Calculated properties

## hexafluorobutadiene adsorbed on Si(110), with one H on each top Si atom, coverage 0.80 per nm², intact
HSE06-D3//r²SCAN+rVV10 results
remark: not checked against measurements
E_ads (negative for stable adsorption): -0.30 eV

## CH3CH(CH3)OH adsorbed on Ir(111) with an F precoverage of 11.6 nm⁻², periodic surface cell of 1.03 square nanometres
optB88-vdW//rev-vdW-DF2 results
remark: the same calculation in rev-vdW-DF2 missed its lab check on clean surfaces
adsorption energy (negative values indicate binding): -2.41 eV
adsorption energy difference from the bare surface (positive if weaker): -1.50 eV

## amorphous Al2O3 with 7.2 OH per nm², bis(cyclopentadienyl)dimethylhafnium adsorbed, 1.11 nm² cell, gas at 10 Pa
transition-state theory on ωB97M-V//r²SCAN+rVV10 results
remark: not checked against measurements; includes a surface proton's move; one patch of a glass that a learned potential made; the slab has a lower form
log₁₀ of the equilibrium fractional surface coverage of the undissociated molecule at 250 °C, reactions excluded: -6.5

## amorphous InGaZnO_x (In/Ga/Zn molar ratio 1/3/6), Zn atom (bonded to 5 O; 2.45 Å from the defect) at interstitial H (charge +1; as a hydroxyl; nearest metals Zn at 2.5 Å, Zn at 2.5 Å, Zn at 2.5 Å, In at 2.6 Å and Zn at 3.1 Å)
r²SCAN results
remark: such values missed their lab check; a learned potential made the glass
⁶⁷Zn quadrupolar coupling constant C_Q: 12.4 MHz
EFG asymmetry parameter η: 0.26